We ran SevenNet-l3i5 (machine-learned potential) on CdZnAl4O8 (cadmium zinc aluminum oxide) [F-43m, #216] and found that its E_form is -2.5 eV atom⁻¹. When HgZnSTe [P3m1] is calculated with Stillinger-Weber (force field) (remark: without LO-TO splitting), the maximum zone-center phonon frequency (no LO-TO splitting) is 415 1/cm. We ran PBE+D3(BJ) on Zr4LiN4Cl4 [R-3m, #166] and found that its cell length a is 3.637 Å, its unit-cell parameter c is 56.14 Å, its ρ is 4.412 g/cm³, its mean distance to the closest neighbouring atom is 2.298 Å, its distance from zirconium to the closest atom in its first coordination shell is 2.068 Å and its longest center-to-vertex distance in the Zr coordination polyhedron is 2.230 Å. We ran HSE06@PBE on Na4AgCl5 (sodium silver chloride) [Immm, #71] (uniaxially strained by -1.5% along [010]) and found that its calculated lowest direct bandgap is 4.609 eV.